First-principles data

formula  symmetry  case  method  remark  result
SnPt₂O₆  C2/m  two-dimensional (2D) nanosheet, 1 layer  mTASK  -  ionisation energy 7.01 eV
CaPuO4  R-3m  (11-20) surface, 3.8 Å film  PBEsol+U+SOC  -  ionisation energy 4.86 eV
K₂PbHfSe₄  P2/m  neutral antisite K on the Pb sublattice, 32-atom cell  DD-RSH-CAM  doubtful  net spin magnetisation per cell 0.000 μ_B; largest atomic spin magnetic moment 0.000 μ_B
Zr₂Se₃Te  C2/m  two-dimensional (2D) nanosheet, 2 layers  HSE06+D3  -  mean nearest-neighbor separation 2.706 Å; distance between the outermost atomic planes 10.29 Å; mean interlayer distance 6.561 Å